WC run on MnAu₄ in I4/m, tetragonal, on the lattice of TiAu4 finished: density of states within about 0.2 eV of the Fermi level = 0.321 states/eV per atom, spin polarisation near the Fermi level = -6.39 %, largest spin moment on one atom = 4.037 μB [measured: unstrained MnAu4 (I4/m): ordered moment = 4.15 μB (for Mn)]
GGA-PBEsol run on Rh2Sn3Ge in Fmm2 finished: density of states within about 0.2 eV of the Fermi level = 0.398 states/eV per atom, shear modulus (Hill average) = 54.59 GPa, Young's modulus (Hill average) = 143.8 GPa, Poisson's ratio (Hill average) = 0.318, longitudinal speed of sound in a polycrystal = 4.630 km/s, transverse speed of sound in a polycrystal = 2.394 km/s
GGA-PBEsol run on A15 V₃Ir, +0.75% shear strain between [001] and [110] finished: density of states within about 0.2 eV of the Fermi level = 0.660 states/eV per atom, energy relative to the unstrained cell = 0.255 meV/atom, shear stress = 0.823 GPa
SOGGA run on Nb₆NiGa in Pm3̄, cubic finished: density of states within about 0.2 eV of the Fermi level = 1.406 states/eV per atom
OFR2 run on Ba₂SnNbO₆ in Fm3̄m, cubic finished: density of states within about 0.2 eV of the Fermi level = 0.180 states/eV per atom
GGA-PBEsol run on Ba₄Pb₂BiAsSb₂ in Pm, monoclinic, on the lattice of Ba4Hg2BiAsSb2 finished: density of states within about 0.2 eV of the Fermi level = 0.262 states/eV per atom
r2SCAN+SOC run on Zr₂PdNi₃Al₂ in P3m1, trigonal finished: density of states within about 0.2 eV of the Fermi level = 0.635 states/eV per atom
r²SCAN run on Cr₂RhAu₅ in I4/mmm, tetragonal finished: density of states within about 0.2 eV of the Fermi level = 0.553 states/eV per atom, spin polarisation near the Fermi level = 71.05 %, largest spin moment on one atom = 3.878 μB
r2SCAN+D4 run on La2InCuSi2 in P-6m2 finished: density of states within about 0.2 eV of the Fermi level = 0.556 states/eV per atom
r²SCAN run on Mo₂VC₂ in R3̄m, rhombohedral finished: density of states within about 0.2 eV of the Fermi level = 0.532 states/eV per atom, Drude plasma energy (mean over directions) = 5.157 eV, Drude plasma energy (in the basal plane) = 5.691 eV, Drude plasma energy (along c) = 3.874 eV, resistivity times mean free path, ρλ (mean over directions) = 9.326 10⁻¹⁶ Ω m², resistivity times mean free path, ρλ (in the basal plane) = 7.684 10⁻¹⁶ Ω m²
optB88-vdW run on TaRu₃RhAl₃ in Amm2, orthorhombic finished: density of states within about 0.2 eV of the Fermi level = 0.300 states/eV per atom
GGA-PBEsol run on ScIrRhSi₂ in I4̄m2, tetragonal finished: density of states within about 0.2 eV of the Fermi level = 0.389 states/eV per atom, shear modulus (Hill average) = 91.27 GPa, Young's modulus (Hill average) = 235.8 GPa, elastic constant C11 = 302.5 GPa, elastic constant C12 = 148.8 GPa, elastic constant C13 = 117.0 GPa
LDA run on RuRhNiAl₃ in P4mm, tetragonal finished: density of states within about 0.2 eV of the Fermi level = 0.277 states/eV per atom
r²SCAN run on TiNbNi in Ima2, orthorhombic finished: density of states within about 0.2 eV of the Fermi level = 1.023 states/eV per atom, Drude plasma energy (mean over directions) = 3.171 eV, resistivity times mean free path, ρλ (mean over directions) = 12.51 10⁻¹⁶ Ω m²
r2SCAN+rVV10 run on YHfIr₂Al in I4̄m2, tetragonal, on the lattice of YTiIr2Al finished: density of states within about 0.2 eV of the Fermi level = 0.624 states/eV per atom
r²SCAN run on La2Cu2GeAl in P-6m2 finished: density of states within about 0.2 eV of the Fermi level = 0.702 states/eV per atom, Drude plasma energy (mean over directions) = 3.315 eV, Drude plasma energy (in the basal plane) = 3.868 eV, Drude plasma energy (along c) = 1.746 eV, resistivity times mean free path, ρλ (mean over directions) = 21.41 10⁻¹⁶ Ω m², resistivity times mean free path, ρλ (in the basal plane) = 16.22 10⁻¹⁶ Ω m²
MS-B86bl run on Ni₂CuAl in I4/mmm, tetragonal finished: density of states within about 0.2 eV of the Fermi level = 0.332 states/eV per atom, mean Fermi velocity = 6.616 10⁵ m/s, energy relative to the P4/mmm structure = 11.72 meV/atom
HSE run on AgCuAl2 in Cmme, on the lattice of IrCuAl2 finished: density of states within about 0.2 eV of the Fermi level = 0.249 states/eV per atom
GGA-PBEsol run on AgCdSeF in P4/nmm, tetragonal finished: density of states within about 0.2 eV of the Fermi level = 0.126 states/eV per atom, elastic constant C11 = 110.5 GPa, elastic constant C12 = 81.09 GPa, elastic constant C13 = 54.29 GPa, elastic constant C33 = 95.99 GPa, elastic constant C44 = -9.73 GPa
r²SCAN run on ScZn₃ in Pm3̄m, cubic finished: density of states within about 0.2 eV of the Fermi level = 0.761 states/eV per atom, mean Fermi velocity = 5.199 10⁵ m/s, Drude plasma energy (mean over directions) = 6.789 eV, resistivity times mean free path, ρλ (mean over directions) = 7.060 10⁻¹⁶ Ω m²
optB88-vdW run on Au₂CdGeTe₄ in I4̄2m, tetragonal, on the lattice of Au2CdSiTe4 finished: density of states within about 0.2 eV of the Fermi level = 0.126 states/eV per atom
HSE run on BaLaZn₂Si₂ in P3̄m1, trigonal, -2% biaxial strain in the (0001) plane finished: density of states within about 0.2 eV of the Fermi level = 0.450 states/eV per atom, energy relative to the unstrained cell = 9.564 meV/atom, mean in-plane stress, positive in tension = -3.217 GPa
r²SCAN run on Zr₂RuVN₄ in P3m1, trigonal finished: density of states within about 0.2 eV of the Fermi level = 0.563 states/eV per atom
rMS-RPBEl run on MgPd₅ in Cmmm, orthorhombic, -1.2% biaxial strain in the (001) plane finished: density of states within about 0.2 eV of the Fermi level = 0.987 states/eV per atom, energy relative to the unstrained cell = 2.420 meV/atom, mean in-plane stress, positive in tension = -2.019 GPa
TPSS run on TiCo₂ZnGe₂ in P3̄m1, trigonal, on the lattice of ScCo2ZnGe2 finished: density of states within about 0.2 eV of the Fermi level = 0.804 states/eV per atom
SCAN run on ZrRhAuZn in I4̄m2, tetragonal (remark: doubtful: the average over energy may be far from the value at the Fermi level itself, and can even change the other way) finished: density of states within about 0.2 eV of the Fermi level = 0.277 states/eV per atom
GGA-PBEsol run on CaCdLaAg in P4mm, tetragonal finished: density of states within about 0.2 eV of the Fermi level = 0.781 states/eV per atom, mean Fermi velocity = 3.676 10⁵ m/s, shear modulus (Hill average) = 19.62 GPa, Young's modulus (Hill average) = 51.19 GPa, elastic constant C11 = 54.98 GPa, elastic constant C12 = 33.55 GPa
GGA-PBEsol run on Mo2CP in P63/mmc finished: density of states within about 0.2 eV of the Fermi level = 0.732 states/eV per atom, shear modulus (Hill average) = 89.09 GPa, Young's modulus (Hill average) = 235.2 GPa, elastic constant C11 = 292.7 GPa, elastic constant C12 = 118.8 GPa, elastic constant C13 = 220.0 GPa
WC run on Ir₂CuAl in Fm3̄m, cubic finished: density of states within about 0.2 eV of the Fermi level = 0.961 states/eV per atom, mean Fermi velocity = 3.809 10⁵ m/s
r²SCAN run on SrMg3Ag2 in P6/mmm finished: density of states within about 0.2 eV of the Fermi level = 0.498 states/eV per atom, Drude plasma energy (mean over directions) = 5.867 eV, Drude plasma energy (in the basal plane) = 5.187 eV, Drude plasma energy (along c) = 7.034 eV, resistivity times mean free path, ρλ (mean over directions) = 12.47 10⁻¹⁶ Ω m², resistivity times mean free path, ρλ (in the basal plane) = 14.84 10⁻¹⁶ Ω m²
LDA run on Lu₅C in R3̄m, rhombohedral finished: density of states within about 0.2 eV of the Fermi level = 0.987 states/eV per atom
N12 run on Sb3Al2P3As2 in Imm2 finished: density of states within about 0.2 eV of the Fermi level = 0.284 states/eV per atom